Q: What does r²SCAN give for tetragonal Ti2MnFeIr2Al2 [No. 115]?
A: The atomic volume is 13.9 Å³/atom.

Task: estimate the r²SCAN result for tetragonal Rb4CaF5 [No. 87].
Answer: atomic volume 25.3 Å³/atom